{"formula": "monoclinic Ti₃VZnAlC₂", "sg": "Cm", "xc": "HSE06", "remark": "doubtful: it includes the strain energy of another functional's geometry", "energy of mixing from V4ZnAlC2 and Ti4ZnAlC2 in the P-6m2 structure [meV/atom]": -8.119}